Calculated properties

With PBE, we obtain for the (100) surface of Ru5Rh (C2/m) (19.6 Å film) (remark: doubtful: it includes the strain energy of another functional's geometry) a γ_surf of 2.6 J m-2. With RPBE, we obtain for a thin (100)-oriented layer of AlMnGe (ca. 8 Å thick, outermost manganese exchanged for hafnium) a magnetic moment per atom of 0.4 μ_B/atom.